* Li3TaO4 [P2/c]: r²SCAN RMS atomic displacement (O, a axis, 298 K) 0.078 angstrom, rms displacement of O along the b axis at 298 K 0.080 angstrom, O c-axis RMS displacement at 298 K 0.077 angstrom
* Ag1 Cd2 Ga1 Se4 [I-42m, no. 121]: r2SCAN+rVV10 Se c-axis RMS displacement at 298 K 0.132 angstrom, root mean square atomic displacement (Se, ⊥ c, 298 K) 0.125 angstrom
* B4 Co2 Ta1 [Immm, no. 71]: r²SCAN RMS atomic displacement (Ta, a axis, 298 K) 0.040 angstrom, rms displacement of Ta along the b axis at 298 K 0.040 angstrom, Ta c-axis RMS displacement at 298 K 0.043 angstrom, RMS atomic displacement (Co, a axis, 298 K) 0.059 angstrom, rms displacement of Co along the b axis at 298 K 0.055 angstrom, Co c-axis RMS displacement at 298 K 0.047 angstrom
* Gd3NbO7 [P-1]: r²SCAN RMS atomic displacement (O, a axis, 298 K) 0.079 angstrom, rms displacement of O along the b axis at 298 K 0.093 angstrom, O c-axis RMS displacement at 298 K 0.088 angstrom
* Cs3Tl2Cl9 [R-3c]: r2SCAN+rVV10 Cs c-axis RMS displacement at 298 K 0.173 angstrom, root mean square atomic displacement (Cs, ⊥ c, 298 K) 0.163 angstrom, Tl c-axis RMS displacement at 298 K 0.144 angstrom, root mean square atomic displacement (Tl, ⊥ c, 298 K) 0.138 angstrom, Cl c-axis RMS displacement at 298 K 0.170 angstrom, root mean square atomic displacement (Cl, ⊥ c, 298 K) 0.161 angstrom
* B2 Mn1 O6 Sr1 [R-3, no. 148]: r2SCAN+U O c-axis RMS displacement at 298 K 0.098 angstrom, root mean square atomic displacement (O, ⊥ c, 298 K) 0.075 angstrom
* NiSO4 (nickel sulfate) [Pmn2_1, no. 31]: r2SCAN+U RMS atomic displacement (O, a axis, 298 K) 0.087 angstrom, rms displacement of O along the b axis at 298 K 0.084 angstrom, O c-axis RMS displacement at 298 K 0.083 angstrom
* Ni2MnSnO6 [R3]: r2SCAN+U Ni c-axis RMS displacement at 298 K 0.064 angstrom, root mean square atomic displacement (Ni, ⊥ c, 298 K) 0.060 angstrom, Mn c-axis RMS displacement at 298 K 0.053 angstrom, root mean square atomic displacement (Mn, ⊥ c, 298 K) 0.051 angstrom, Sn c-axis RMS displacement at 298 K 0.055 angstrom, root mean square atomic displacement (Sn, ⊥ c, 298 K) 0.053 angstrom
* Co3 Mg1 Ni1 O8 [R-3m, no. 166]: r2SCAN+U Mg c-axis RMS displacement at 298 K 0.103 angstrom, root mean square atomic displacement (Mg, ⊥ c, 298 K) 0.062 angstrom, Ni c-axis RMS displacement at 298 K 0.060 angstrom, root mean square atomic displacement (Ni, ⊥ c, 298 K) 0.072 angstrom, Co c-axis RMS displacement at 298 K 0.068 angstrom, root mean square atomic displacement (Co, ⊥ c, 298 K) 0.054 angstrom
* BiVO(PO4) [P-1]: r2SCAN+U RMS atomic displacement (P, a axis, 298 K) 0.076 angstrom, rms displacement of P along the b axis at 298 K 0.070 angstrom, P c-axis RMS displacement at 298 K 0.068 angstrom, RMS atomic displacement (O, a axis, 298 K) 0.093 angstrom, rms displacement of O along the b axis at 298 K 0.093 angstrom, O c-axis RMS displacement at 298 K 0.089 angstrom
* YScS3 [Pnma]: r²SCAN RMS atomic displacement (Y, a axis, 298 K) 0.080 angstrom, rms displacement of Y along the b axis at 298 K 0.123 angstrom, Y c-axis RMS displacement at 298 K 0.099 angstrom, RMS atomic displacement (Sc, a axis, 298 K) 0.082 angstrom, rms displacement of Sc along the b axis at 298 K 0.087 angstrom, Sc c-axis RMS displacement at 298 K 0.091 angstrom
* n = 2 Ruddlesden–Popper Sr3Ti2O7: r²SCAN Sr c-axis RMS displacement at 298 K 0.071 angstrom, root mean square atomic displacement (Sr, ⊥ c, 298 K) 0.084 angstrom, Ti c-axis RMS displacement at 298 K 0.070 angstrom, root mean square atomic displacement (Ti, ⊥ c, 298 K) 0.061 angstrom, O c-axis RMS displacement at 298 K 0.084 angstrom, root mean square atomic displacement (O, ⊥ c, 298 K) 0.089 angstrom
* La2 Mn2 O3 Se2 [I4/mmm, no. 139]: r²SCAN La c-axis RMS displacement at 298 K 0.090 angstrom, root mean square atomic displacement (La, ⊥ c, 298 K) 0.073 angstrom, Mn c-axis RMS displacement at 298 K 0.156 angstrom, root mean square atomic displacement (Mn, ⊥ c, 298 K) 0.092 angstrom, O c-axis RMS displacement at 298 K 0.143 angstrom, root mean square atomic displacement (O, ⊥ c, 298 K) 0.078 angstrom
* Ge2 K2 O7 Zr1 [C2/c, no. 15]: r²SCAN RMS atomic displacement (K, a axis, 298 K) 0.131 angstrom, rms displacement of K along the b axis at 298 K 0.105 angstrom, K c-axis RMS displacement at 298 K 0.148 angstrom, RMS atomic displacement (Zr, a axis, 298 K) 0.066 angstrom, rms displacement of Zr along the b axis at 298 K 0.068 angstrom, Zr c-axis RMS displacement at 298 K 0.074 angstrom
* RbKNa2S2 [P4mm]: r2SCAN+rVV10 S c-axis RMS displacement at 298 K 0.125 angstrom, root mean square atomic displacement (S, ⊥ c, 298 K) 0.119 angstrom
* Ba2 Fe10 Ni1 O22 Sn2 [P-3m1, no. 164]: r2SCAN+U Ba c-axis RMS displacement at 298 K 0.093 angstrom, root mean square atomic displacement (Ba, ⊥ c, 298 K) 0.087 angstrom, Ni c-axis RMS displacement at 298 K 0.062 angstrom, root mean square atomic displacement (Ni, ⊥ c, 298 K) 0.066 angstrom, Fe c-axis RMS displacement at 298 K 0.072 angstrom, root mean square atomic displacement (Fe, ⊥ c, 298 K) 0.063 angstrom